When TaCo2Al5 in I4/mmm (at 3 GPa) is calculated with EAM (force field) (remark: doubtful: it relaxed to a cell whose proportions differ from the given one's by over 8%), the atomic volume is 15 Å³/atom.
When MgHg2STe2 in P3m1 is calculated with SG4, the bulk modulus K is 43 GPa.
We ran r2SCAN meta-GGA on K2PdHg2Cl8 in C2/m (+3% biaxial strain in the (100) plane) and found that its atomic volume is 28 Å³/atom.
We ran DFT (PBEsol) on Sc2In3AlN6 in P3m1 (+3.6% biaxial strain in the (0001) plane) and found that its atomic volume is 12 Å³/atom.
When C4H10Se in P2_1 (at 1 GPa) is calculated with r2SCAN+D3(BJ), the min. optical phonon freq. at Γ (imag. as negative) is 38.92 cm-1.
When MnMo5 in Cmmm is calculated with r2SCAN meta-GGA (remark: not the ground state), the magnetic moment is 0.4 Bohr magnetons per atom.
We ran r2SCAN-L on Sc5CN4 in I4/m and found that its atomic volume is 12 Å³/atom.
When stannous oxide in Pmn2_1 (+3.6% shear strain between [001] and [010]) is calculated with HSE06+D3(BJ), the computed lowest direct bandgap is 2.749 eV and the hole effective mass (harmonic mean over directions) is 0.661 m_e. When unstrained SnO (P4/nmm) is measured, the smallest direct gap is 2.5 eV.
We ran PET-OMAD-S (machine-learned potential) on SbGa3P2As2 in R3m and found that its formation energy from the elements is -0.1 eV atom⁻¹.
We ran DFT-LDA on C26H28N4O2 in P2_1/c (at 0.5 GPa) and found that its computed lowest direct bandgap is 1.947 eV.
We ran PET-OMat-S (machine-learned potential) on MgGa2Te4 in Aem2 and found that its transverse wave speed cT in a polycrystalline solid is 1.748 km s⁻¹ and its θD from elastic constants is 179.6 K.
When Co2Pt2Ni3 in C2/m (+0.8% uniaxial strain along [010]) is calculated with EAM (force field), the atomic volume is 12 Å³/atom.
We ran PET-OMat-S (machine-learned potential) on Ti4CoCu3 in Pmm2 (remark: without LO-TO splitting) and found that its highest phonon wavenumber at q = 0 (without LO–TO splitting) is 312 cm-1.
When NpFe2Si2 in I4/mmm (+1.5% biaxial strain in the (001) plane) is calculated with MACE-MPA-0 (machine-learned potential), the strain energy is 4.001 meV/atom and the average in-plane stress (tensile positive) is 2.885 GPa.
When IrPt2Ge4 in C2/m is calculated with DFT (PBEsol), the atomic volume is 17 Å³/atom.
When WCo2Zn in P4/mmm is calculated with DFT-LDA, the computed band-gap energy is 0.0 eV.